DFT results

When the (110) surface of HfAu5 (C2/m) (14.4 Å film) is calculated with TM (remark: doubtful: it includes the strain energy of another functional's geometry), the surface energy is 1.76 J m-2. When Sc3Se2Te2 (110) (C2/m, #12) (11.1 Å film) is calculated with r²SCAN, the surface energy is 0.64 J m-2. When the (110) surface of CdGaNO (Pca21) (8.9 Å film) is calculated with PBEsol, the surface energy is 1.50 J m-2. When the (100) surface of In2GaAl2Sb5 (I-4m2) (8.9 Å film) is calculated with PET-OMAD-S+D3(BJ) (machine-learned potential), the surface energy is 0.74 J m-2. We ran PET-OMat-S (machine-learned potential) on the (110) surface of Co4Pt (I4/m) (12.0 Å film) and found that its surface energy is 2.51 J m-2. We ran PBEsol on a (100) slab of Ta3Ge2 (tantalum germanide) (P4/mbm, #127) (3.4 Å film) and found that its surface energy is 2.53 J m-2. We ran r²SCAN+rVV10 on a (11-20) slab of Ta2WMoP4 (tantalum tungsten molybdenum phosphide) (P-6m2, #187) (4.9 Å film) and found that its surface energy is 2.57 J m-2. When a (100) slab of CsAuS (cesium gold sulfide) (Cmcm, #63) (10.4 Å film) is calculated with r²SCAN, the surface energy is 0.19 J m-2.